First-principles data

When a neutral copper antisite on the aluminum site (next to 2 Al, 4 Cu, 3 Nb and 3 Ta) in ordered Ta₀.₅Nb₀.₅CuAl in Amm2 (36-atom cell) is calculated with rev-vdW-DF2, the density of states within about 0.4 eV of the Fermi energy is 0.767 states/eV per atom.
We ran DFT-LDA on the (110) facet of CsInBr₃ in Fm3̄m (16.1 Å film) and found that its conduction band minimum below the vacuum level is 4.66 eV.
When a phosphorus-on-tellurium substitution (site 2 of 2) in LiHTe in Pmc2₁ (12.5% P) is calculated with GGA-PBEsol, the M_tot per cell is 1 μ_B and the largest single-site spin moment (m_max) is 0.280 μ_B.
When a neutral nickel vacancy defect in Cu₂NiSnO₄ in P2/m (32-atom cell) is calculated with PBEsol+DMFT, the largest persistent d-electron local moment in the paramagnet is 1.871 μ_B and the max. instantaneous d moment is 1.907 μ_B.